DFT results

| compound | symmetry | method | magnetic moment per atom [μB/atom] |
|---|---|---|---|
| CrWTe₄ | #187 | r2SCAN+rVV10 | 0.0 |